Simulation summary

Formula  Space group  System  Theory  Remark  Result
Sr2HfSi2O8  R-3m  -  r2SCAN+rVV10  without LO-TO splitting  top optical phonon 1140 cm⁻¹
Cu-Zn-Al compound Cu6Zn6Al  No. 139  -  DFT-r2SCAN  -  resistivity at 300 K 5.3 μΩ cm
caesium tungstate  No. 12  (100) slab  DFT-r2SCAN  -  surface energy 0.17 J/m²
Ni3Si2 (nickel silicide)  No. 63  (010) slab, spin polarization neglected  DFT-r2SCAN  -  surface energy 1.83 J/m²
Ag2CdSnO4 (silver cadmium tin oxide)  No. 12  -  DFT-r2SCAN  -  volume 15.0 Å³ per atom
V2W2O11  P-1  -  r2SCAN+U  -  density 5.50 g/cm³; energy above competing phases 20 meV/atom
BiCuS2  Pnma  temperature: 300  derived from AMSET without the carriers' screening of phonons (r2SCAN's bands fitted to HSE06's, with spin-orbit coupling), and from the phonons' Boltzmann equation (r2SCAN+rVV10)  -  peak figure of merit with electrons at 600 K for the lattice scaled from 300 K 0.58
B4SZr3  No. 194  -  DFT-r2SCAN  -  energy of formation -1.23 eV per atom